First-principles data

AgGa2AsS2 [P-4m2]
functional: r2SCAN
K0: 69 GPa

K3BiTe3 [P213]
functional: r2SCAN
K0: 12 GPa

CsAlSn4Ge [Fdd2]
functional: r2SCAN
K0: 36 GPa

FeO(OH) [R3m]
functional: r2SCAN+rVV10
K0: 100 GPa
experiment: FeO(OH) (goethite, Pnma): bulk modulus = 126 GPa (298 K, second-order Birch-Murnaghan fit, K' fixed at 4, diamond anvil cell XRD)

SnBi3Sb6 [R-3m]
functional: r2SCAN+rVV10
K0: 37 GPa

LiCuTe [F-43m]
functional: r2SCAN
K0: 49 GPa

CsTlAg2I4 [P4/mcc]
functional: r2SCAN+rVV10
K0: 21 GPa

CuZn4O5 [I-4]
functional: r2SCAN+U+rVV10
K0: 136 GPa